Computed values

Crystal & Case & Theory & Nitrogen-14 hyperfine interaction tensor eigenvalue closest to zero [MHz] & Intermediate-magnitude principal value of the ¹⁴N hyperfine tensor [MHz] & Largest-magnitude principal value of the ¹⁴N hyperfine tensor [MHz] & Core-polarization contribution to the ¹⁴N isotropic hyperfine coupling constant [MHz] \\
\hline
wurtzite AlN & scandium–silicon complex (ScAl–SiAl), charge 0, spin 1/2, about C1 symmetry, nucleus: N with 4 Al at 1.86 to 1.90 Å, 3.58 Å from the atom with the most spin & hybrid DFT (HSE06) & 33.7 & 34.0 & 40.1 & -1.33 \\